Calculated properties

Crystal, Space group, Method, Calculated band gap [eV]
CoAuF₅, C2/c, DFT-HSE06, 2.1
Zn₈As₅P, F-43m, DFT-HSE06, 0.0
C13H12N4O2, P-1, r2SCAN+rVV10, 2.2
CuAu4Al, Cmmm, DFT-HSE06, 0.0